Simulation summary

Calculations on the (100) surface of Zr8Au (I4/mmm) (9.6 Å film) with HISS yield a vacuum work function of 3.44 eV.

Calculations on Fe2Ir3RhPt3 (Cm) with MACE-MPA-0 (machine-learned potential) (remark: not the ground state) yield a shear modulus (VRH average) of 128.6 GPa, a Young's modulus (Voigt–Reuss–Hill average) of 334.1 GPa, a highest Γ-point phonon frequency of the simulation cell of 201.6 cm^-1, an energy relative to the composition-weighted average of Fe2Ir4Pt3 and Fe2Rh4Pt3 in their C2/m forms of -5.988 meV atom⁻¹, a Poisson's ratio (Voigt–Reuss–Hill average) of 0.299 and a longitudinal wave velocity of the polycrystalline aggregate of 5.039 km/s.

Calculations on hexagonal Ta2RuAl3 (P63/mmc, no. 194) with DFT-PBEsol yield a K_0 of 191 GPa.

With mBEEF, we obtain for La2Au7Al3 (P2/m) an electronic density of states near the Fermi level (within about 0.4 eV) of 0.442 states/eV per atom.

With r2SCAN+SOC, we obtain for a Pb substitutional on Ge in tetragonal TiRh4Zn2Ge (P4/mmm, no. 123) (sublattice concentration 1/4) an electronic density of states near the Fermi level (within about 0.4 eV) of 0.337 states/eV per atom.

With HISS, we obtain for the MoSi2-type Au2Al (101) surface (12.4 Å thick film) a theoretical E_gap of 0.00 eV. In experiments on bulk Au2Al (phase not stated), the band gap is 0 eV (metallic, no gap).

Calculations on the (11-20) surface of WCo (R-3m) (5.4 Å film) with hybrid DFT (HSE06) yield an electronic density of states near the Fermi level (within about 0.2 eV) of 0.418 states/eV per atom, a spin polarisation of the electronic states near the Fermi level of -22.99 % and a largest local spin magnetic moment μ_spin of 1.949 Bohr magnetons.

Calculations on tetragonal YNb2Ru3 (P4/mmm, no. 123) with MS1 yield an electronic density of states near the Fermi level (within about 0.2 eV) of 0.800 states/eV per atom.